Calculated properties

With RPBE//rev-vdW-DF2, we obtain for the reaction Al(Me-amd)(C2H5)2* → Al(C2H5)2* + Me-amd* on Al/Cu-terminated η2-CuAl(001) (axes b < c < a) (Me-amd: N,N'-dimethylacetamidinate) (remark: this method puts whole depositions too far uphill) a ΔE of reaction with adsorbates at infinite separation of -0.65 eV. With r²SCAN+rVV10//rev-vdW-DF2, we obtain for atomic Cl adsorbed on Si-terminated CoSi2(111) precovered with 0.7 iPr-dad per nm² (1.49 nm² cell, iPr-dad: 1,4-diisopropyl-1,4-diazabutadiene) (remark: the same calculation in rev-vdW-DF2 missed its lab check on clean surfaces) an adsorption energy ΔE_ads (exothermic negative) of -3.35 eV. Calculations on a rearranged configuration of the OH-covered amorphous Ta2O5 surface after exchange of 0.8 OH groups per nm² for Br (1.27 nm^2 surface supercell) with RPBE//r²SCAN+rVV10 (remark: one patch of a glass that a learned potential made; the starting surface has a lower form) yield a vacuum level shift relative to the unmodified surface, referenced to the electrostatic potential deep in the slab of 0.25 eV. Calculations on a gain peak (mostly the antisymmetric deformation of CH3 bonded to N) in the infrared difference spectrum (after less before, reacting groups only, field normal to the surface, 20 cm-1 line width) of the step SiMe3(NMe2) → SiMe3* + NMe2* on clean (111) surface of rhodium (supercell cross-section 1.0 nm²) with r²SCAN+rVV10 (remark: not checked against measurements; the product may have lower forms) yield an increase in infrared intensity per cell (equivalent single line of the same height) of 1.7 km/mol. Calculations on an ordered monolayer of the phosphonic acid C2H7O3P (R-PO(OH)2 → RPO3H* + ½ H2, R = ethyl) on (111) face of bare iridium (grafting density 4.49 molecules/nm², 2 per simulation cell) with BEEF-vdW on rev-vdW-DF2 geometries (remark: this kind of calculation missed its lab check; such changes were mostly too negative) yield a work function difference (coated minus uncoated) of -2.25 eV. With r²SCAN ΔSCF, we obtain for an O atom (bonded to 3 Al at 1.76 to 2.01 Å; 3.5 Å from the defect's centre; 3.5 Å into the amorphous Al2O3 from the electrode's outer plane) at La on Al's site (2.4 Å into the amorphous Al2O3 from the electrode's outer plane) in a stack of a-Al2O3 between two Mo(110) contacts (6.2 extra O/nm²) (remark: atoms' shifts narrowly missed their lab check; one small model of the interface; the stack has a lower, rebuilt form; the oxide's binding energies are probably too high) an O 1s BE (vs. E_F, calibrated to one measured line) of 531.89 eV. With r²SCAN+rVV10, we obtain for the etch step (*NH)2(*O)SiF + HF(g) + HF(g) → (*NH)2SiF2 + *OH + HF(g) (HF breaking the Si-O back bond, with a second HF as the proton's relay; NH in place of two of the site's O neighbours) on α-cristobalite SiO2(101) surface with 4.9 single silanols/nm² (supercell cross-section 1.63 nm²) (remark: not checked against measurements; a better way to the gas may need less) a desorption energy E_des of the volatile product of 0.55 eV. With rev-vdW-DF2, we obtain for the reaction CuO(iPr-amd)* → CuO* + iPr-amd* on Cu(111) (iPr-amd: N,N'-diisopropylacetamidinate) (remark: the saddle has no imaginary mode on a rigid slab) a TS Cu···N distance (bond cleavage) of 3.08 Å, a Q_ads^TS (Bader, net) of -1.05 e and a zero-point vibrational energy correction to the forward reaction barrier of -0.05 eV. Calculations on the gas-phase reaction Ba(OMe)2 → Ba(OMe) + OMe with a collision-limit estimate on CCSD(T)//PBE0-D3(BJ) (remark: not checked against measurements) yield a maximum possible log10 k∞ at 200 °C, k∞ in s⁻¹ of -25.4, a maximum possible log10 k∞ at 300 °C, k∞ in s⁻¹ of -18.0 and a maximum possible log10 k∞ at 400 °C, k∞ in s⁻¹ of -12.8. With r²SCAN+rVV10//rev-vdW-DF2, we obtain for the reaction Ru(hfac)2(CO)2* + O* → Ru(CF3C(O)CC(CF3)O)(hfac)(CO)2* + OH* on Ru(0001) precovered with 5.0 O per nm² (1.59 nm² cell, hfac: hexafluoroacetylacetonate) (remark: the same calculation in rev-vdW-DF2 missed its lab check on clean surfaces' barriers; the clean surface's cell may differ in width) a ΔE_a,app (covered − clean), with gas-phase reference states of 1.33 eV. Calculations on Hf on Ru's site in amorphous Ru37Ta37N26 (mean over sites) with RPBE on r²SCAN geometries (remark: not checked against measurements; a learned potential made the glass; only 2 sites gave a value) yield a substitution energy with bulk Hf and bulk Ru as reference states of -0.39 eV. With collision-limit rate theory on ωB97M-V//ωB97X-D3(BJ), we obtain for the protolytic elimination of HF from WO(NH2)F3 + NH3 to form WO(NH2)2F2 in the gas phase (remark: this method missed its lab check on rates; no saddle was found, and the real rate may be far lower) a log₁₀ of an upper limit to the reaction efficiency per collision at 100 °C in the high-pressure limit of -6.6, a log₁₀ of an upper limit to the reaction efficiency per collision at 200 °C in the high-pressure limit of -5.4, a log₁₀ of an upper limit to the reaction efficiency per collision at 300 °C in the high-pressure limit of -4.5 and a log₁₀ of an upper limit to the reaction efficiency per collision at 400 °C in the high-pressure limit of -3.9. With RPBE at r²SCAN's lattice, we obtain for a Mg-on-Ga substitution complexed with a Si-on-Ga substitution (Mg(Ga)–Si(Ga)) in zinc-blende gallium(III) arsenide (space group F-43m, No. 216) (charge 0, Cs symmetry, local vibrational mode: the highest of 6) a harmonic vibrational frequency (64-site supercell, single k-point) of 393 1/cm. Calculations on a Zn-on-Sn substitution (Zn(Sn)) in cassiterite (stannic oxide) (charge +1, spin 3/2, about Cs symmetry, nucleus: Zn with 3 O at 1.94 to 1.95 Å, part of the defect, 2.36 Å from the atom with the most spin) with HSE06 (remark: a lower, rearranged state exists) yield an eQV_zz/h (⁶⁷Zn) of 26.9 MHz, an asymmetry parameter η of 0.26, a spin-up minus spin-down electron count in the atom's Voronoi cell of -0.004 electrons, a local s-channel spin population (PAW-sphere projection) of -0.004 electrons, a l = 1 component of the spin population in the atom's PAW sphere of -0.006 electrons and a d-projected spin magnetization within the atom's PAW sphere of 0.007 electrons. Calculations on one impact of a neutral 25 eV Ar atom on initially bare TiN(100), after adding 8.4 O per nm² (incident along the normal, aimed at a point 0.1 Å from the highest Ti atom, on a line that passes 0.10 Å from Ti at the top and 1.90 Å from O 0.2 Å above the top, slab at 0 K, at the moment of the greatest force on the projectile) with r²SCAN+rVV10 on r²SCAN geometries (remark: not checked against measurements; one trajectory, not a mean) yield a potential energy U, with U = 0 for the slab at rest and the projectile infinitely far away of 15.23 eV. With PBEsol, we obtain for the band of the antisymmetric deformation of GeH3 bonded to Si (2 modes per cell) at the reacting site after the step GeH4(g) → GeH3* + H* (at the two atoms of one dimer (bare Si and bare Sn)) on adsorbate-free Si(001)-(2x1) (supercell cross-section 2.4 nm²) (remark: not checked against measurements; the product may have lower forms; rough, from few k-points) an IR intensity per cell summed over both in-plane directions of 200 km/mol. With RPBE, we obtain for a single Ni adatom on Pt(111) with both in-plane lattice constants reduced by 1.5% (remark: the same calculation in r2SCAN+rVV10 missed its lab check on metal adatoms) an energy of adsorption from the free atom (negative for stable adsorption) of -3.342 eV. With a mean-field microkinetic model on RPBE//rev-vdW-DF2 (worse than guessing on published processes), we obtain for thermal ALD of Ni on Ni(111) from Ni(N,N′-dimethylacetamidinate)2, then Si2H6 (doses: 10 Pa for 2 s then 100 Pa for 10 s, with 5 s purges, Me-amd: N,N'-dimethylacetamidinate) (remark: this model missed its lab check; the model has no sink for the precursor's carbon, so any that stays limits growth; no growth of Ni, with solid Ni2Si favoured; that may be false, as this functional puts deposition too far uphill) a net Ni growth per cycle at 100 °C of 0.00 atoms/nm² and a net Ni growth per cycle at 200 °C of 0.00 atoms/nm². Calculations on a surface O atom (bonded to 2 Hf, and to Si of the adsorbate; level with the adsorbate-free surface's top heavy atom) beside reacted SiH3(NiPr2) (split into C6H16NSi (on Hf and O) and H (on Hf)) on bare monoclinic-phase HfO2 (001) substrate (adsorption density 0.95 nm⁻²) with r²SCAN+rVV10 (remark: the surface is metastable, as it has a lower form; other products may be lower) yield a shortest O-Hf bond distance of 2.09 Å, a d_max(O–Hf) of 2.27 Å and a surface–adsorbate O–Si bond length of 1.65 Å. Calculations on the reaction Si-C + CH3OH → Si-OCH3 + H-C of one molecule with one Si-C bond in amorphous SiBCN with 8% H (modelled as Si28B24N54C8H10) (at one 1.82 Å bond picked for a low transition state, with the attacked Si bonded to 3 N and 1 C, and the leaving C to 1 B and 2 Si at angles of 106° and 133° to the bond) with PBE0-D3(BJ) on r²SCAN+rVV10 geometries (remark: the glass is a bond-switching model; this glass's gap and easiest reactions may be those of defects) yield a calculated band gap at Γ of the host cell before the molecule is added of 3.94 eV and a calculated Γ-point electronic gap of the cell in the initial state (molecule in place, not yet reacted) of 3.95 eV. Calculations on gaseous MnCp(CO)(SMe2) (name: carbonyl(cyclopentadienyl)(dimethyl sulfide)manganese) with ωB97M-V//ωB97X-D3(BJ) (remark: not checked against measurements) yield an IE_v of 5.96 eV. Calculations on an O atom (bonded to 1 In and 3 Zn; to 1 In and 4 Zn without the defect; 3.60 Å from the defect) at interstitial H (charge -1; as a hydroxyl; nearest metals Zn at 2.4 Å, Zn at 2.5 Å, Zn at 2.5 Å, Zn at 2.5 Å and In at 3.1 Å) in amorphous InZnO_x (In/Zn = 1/2) with LAK on r²SCAN geometries (remark: such values missed their lab check; a learned potential made the glass; it may ionize in a larger cell; metals trap two of the electrons, and in HSE06 such forms are almost never as stable as charge +1; includes a lasting rearrangement of the glass) yield a ¹⁷O C_Q of -1.99 MHz. With r²SCAN molecular dynamics, we obtain for the recoil ejection of MoCl from the surface of monolayer of MoS2 with S replaced by Cl at 8.6 per nm² (MoCl (bridging ligands included) given a 12.84 eV kick normal to and out of the surface, 3 Mo-S, 2 Mo-Cl and 2 Cl-Mo bonds to the surface, Mo lying 1.97 Å below the top atom, 1.40 nm² lateral cell, 0 K, one MD run, desorbing fragment = kicked atoms with retained ligands, minus any that broke loose) a perpendicular kinetic energy of the ejecting fragment, t = 147.56 fs of 1.96 eV, a perpendicular kinetic energy of the ejecting fragment, t = 177.28 fs of 1.26 eV, a perpendicular kinetic energy of the ejecting fragment, t = 219.75 fs of 0.67 eV, a perpendicular kinetic energy of the ejecting fragment, t = 270.71 fs of 1.05 eV, a perpendicular kinetic energy of the ejecting fragment, t = 314.7 fs of 0.57 eV and a perpendicular kinetic energy of the ejecting fragment, t = 369.91 fs of 0.72 eV. Calculations on an interstitial Mn atom (Mn(i)) in FeSi-type ruthenium monosilicide with r2SCAN (remark: this charge state isn't settled) yield a Bader charge on Mn for defect charge state q = +2 of -0.07 e, a Bader charge on Mn for defect charge state q = +1 of -0.70 e and a Bader charge on Mn for defect charge state q = 0 of -0.40 e. Calculations on the band of the S-H stretch of weakly hydrogen-bonded SH bonded to Zn (one mode per cell) on sphalerite-type ZnS(110) with a 2:1 mix of molecular and dissociated (SH + H) H2S, totaling one molecule per surface Zn (supercell cross-section 1.2 nm²) with PBEsol (remark: not checked against measurements) yield a surface-normal component of the infrared intensity per cell of 8.7 km/mol. Calculations on a Ga dangling bond with N_3 back-bonding and an added O, near the SiO2/GaN interface on the polar faces (distance from interface 1 0.7 Å, within GaN, (0001) Ga-face in contact with SiO2) with HSE06 (remark: one site in one model; shallow levels aren't counted; a lower structure may be missing; the passivant also bonds to other atoms) yield a stable charge state at the VBM of GaN of 1 e and a q(E_F = E_CBM), GaN of -1 e. With rev-vdW-DF2, we obtain for Ni(CO)4* → Ni(CO)3* + CO* on CH3CH(CH2)CH3-precovered (2.1 nm⁻²) Al/Ni-terminated NiAl(110) (cell cross-section 0.94 nm^2) (remark: this method missed its lab check on clean surfaces' barriers; an adsorbed state may be short-lived; no saddle, as the path falls straight to the products; the top lies below the separated reactants or products) an energy barrier of the proposed pathway from the adsorbed reactant of -0.04 eV. With DD-r²SCAN, we obtain for a N-on-O substitution complexed with an interstitial H atom (N(O)–H(i)) in bixbyite indium(III) oxide (space group Ia-3, No. 206) (spin state with total moment 1 μB for defect charge +3 and 0 μB for defect charge +2, metastable form of the defect at charge +2) (remark: it has rearranged away from the named sites; one charge is never the lowest (negative U); the pair isn't bound at some charges; the host also self-traps holes; such values missed their lab check) a classical (Franck-Condon) emission energy for radiative hole capture at charge +2 of 0.50 eV and a vertical absorption energy for exciting a valence band electron to the defect at charge +3 of 3.38 eV. With r2SCAN, we obtain for an additional molybdenum atom in the amorphous TiSi2O6 matrix (E_F = (E_VBM + E_CBM)/2) (remark: not checked against measurements; a learned potential made the glass; a higher charge may be more stable) a lowest-energy charge state of 2 e. Calculations on the reaction Mo2N(s) + NH3(g) → 2 MoN(s) + 3/2 H2(g) with optB88-vdW//rev-vdW-DF2 (remark: not checked against measurements) yield a ΔE_rxn (electronic) of -0.39 eV, a free energy of reaction, ΔG_r, at 200 °C and a partial pressure of 1 bar for each gas of -0.75 eV, a free energy of reaction, ΔG_r, at 300 °C and a partial pressure of 1 bar for each gas of -0.76 eV and a free energy of reaction, ΔG_r, at 400 °C and a partial pressure of 1 bar for each gas of -0.78 eV. With r2SCAN, we obtain for a Ga-on-Mg substitution complexed with an O-site vacancy (Ga(Mg)–V(O)) in magnesia (space group Fm-3m, No. 225) (in the q = -1 charge state) (remark: such values missed their lab check, which had only other elements; the frozen core may make Mg's shifts 10 to 20% too large) an average change in magnesium 2p binding energy from its perfect-crystal value for 4 atoms 2.3 Å from the defect center (initial-state approximation) of -0.25 eV, a Mg 2p XPS binding energy shift from the pristine host (initial-state approximation, one atom 3.1 Å away from the defect center) of -0.52 eV, an average change in magnesium 2p binding energy from its perfect-crystal value for 4 atoms 3.2 Å from the defect center (initial-state approximation) of -0.27 eV, an average change in magnesium 2p binding energy from its perfect-crystal value for 2 atoms 4.4 Å from the defect center (initial-state approximation) of -0.59 eV and a Mg 2p XPS binding energy shift from the pristine host (initial-state approximation, one atom 5.4 Å away from the defect center) of -0.65 eV. With PBE0-D3(BJ)/SMD//B3LYP-D4, we obtain for the breaking of the Sc-O bond in a cluster model of Sc2O3, Sc(OH)2(H2O)-OSc(OH)2(H2O), on reaction with HF2⁻ in the aqueous phase (3 added explicit waters, c(etchant) = 1 mol/L, via initial addition of the new group to the metal) (remark: this method missed its lab check; includes the metal's uptake of water; the metal may hold too few waters; forms with a further bridge, which can be much lower, were left out) a product-complex free energy at 25 °C, referenced to the free reactants of -91.0 kJ mol⁻¹.